{"compound": "unsupported 6-cation-layer (100) slab cleaved from ferroelectric o-ZrO2 (Pca21)", "system": "polar axis c, with 2 H2O taken up on each face per 26 Å² cell", "method": "r²SCAN+rVV10", "remark": "not checked against measurements; sensitive to the arrangement of H; the k-mesh can miss a band edge", "average bulk-based EA of the two surfaces [eV]": 1.91}